First-principles data

## aqueous conversion of [Sr(SO4)(OH)(H2O)5]⁻ (capped trigonal prismatic, singlet, ligand bound by 1 sulfuryl O) to [Sr(SO4)(OH)(H2O)4]⁻ (capped trigonal prismatic, singlet, ligand bound by 2 sulfuryl O), balanced by liquid water; ligand, in any protonation state: sulfate
PBE0-D3(BJ)/SMD//B3LYP-D4 with no outer waters results
remark: not checked against measurements
standard Gibbs energy change at 25 °C: -2.3 kJ/mol

## gas-phase protolysis Ru(CH3)Cp(CO)2 + CH3OH → Ru(CH3O)(CH3)(CO)2 + CpH
transition-state theory with Eckart tunneling on PBE0-D3(BJ)//ωB97X-D3(BJ) results
remark: the same calculation in ωB97M-V missed its lab check on rates
log10 of the rate constant in cm³ molecule⁻¹ s⁻¹ (100 °C, high-pressure limit): -31.8
log10 of the rate constant in cm³ molecule⁻¹ s⁻¹ (200 °C, high-pressure limit): -27.7
log10 of the rate constant in cm³ molecule⁻¹ s⁻¹ (300 °C, high-pressure limit): -25.3
log10 of the rate constant in cm³ molecule⁻¹ s⁻¹ (400 °C, high-pressure limit): -23.6

## reaction Ni(CH2CHCH2)(Cp)* → Ni(Cp)* + CH2CHCH2* on Ni/Si-terminated NiSi(111) precovered with 4.3 I per nm², surface cell area 1.16 nm²
r2SCAN+rVV10//rev-vdW-DF2 results
remark: the same calculation in rev-vdW-DF2 missed its lab check on clean surfaces' barriers; the layer rearranges into a higher form than its reference, and a lower one may exist
activation barrier from the adsorbed reactant: 1.04 eV

## m-zirconium dioxide, vacancy-Ti pair (VO–TiZr), charge -1, spin 1/2, on the O site with 3 Zr at a mean 2.09 Å, about C1 symmetry, nucleus: O with 2 Zr at 2.03 to 2.12 Å and 1 Ti at 2.04 Å, 2.04 Å from the atom with the most spin
hybrid DFT (HSE06) results
principal ¹⁷O hyperfine value (smallest in size): 3.75 MHz
principal ¹⁷O hyperfine value (middle in size): 7.16 MHz
principal ¹⁷O hyperfine value (largest in size): 8.03 MHz
core-polarization part of the isotropic ¹⁷O hyperfine coupling: -0.79 MHz

## 3C-silicon carbide (F-43m), Cl incorporated on the C sublattice (ClC), total magnetic moment 0 μB for q = +3 and 1 μB for q = +2
DD-r2SCAN results
mass-weighted displacement ΔQ between the charge states (+3/+2): 0.31 amu^½ Å
largest displacement of an atom between the charge states (+3/+2): 0.02 Å

## amorphous-phase In2O3, In atom (bonded to 5 O at 2.09 to 2.22 Å), quenched structure 6, no defects
HSE06 on r2SCAN geometries results
remark: such values missed their lab check, which had only other elements; a learned potential made the glass
quadrupole coupling C_Q of ¹¹⁵In: -132 MHz

## gold (Fm-3m), Au-site Mg impurity at the 60° dislocation (b = 1/2⟨110⟩), 1/2⟨110⟩(111) slip system, dislocation line along ⟨110⟩, one defect every 8.7 Å along the dislocation
DFT-PBEsol results
distance from Mg to its nearest atom (at the core): 2.80 Å
Löwdin charge of Mg (at the core): 1.04 e
distance of its best site from the core's centre: 2.9 Å
excess Voronoi volume of its best site in the clean core: 3.0 %

## NH2- and NH-containing a-Si3N4 in a rearranged atomic configuration, one impact of a neutral 5 eV H atom, incident along the normal, aimed at a point 0.1 Å from the highest Si atom, on a line that passes 0.60 Å from H 0.7 Å above the top and 0.66 Å from N at the top, slab at 0 K
DFT (r2SCAN) results
remark: not checked against measurements; a longer run might end differently; one trajectory, not a mean; a learned potential made the glass; too near zero to tell its sign
lasting energy change (of the relaxed slab holding the H and whatever left it, at rest, over the untouched slab and the free projectile): 0.03 eV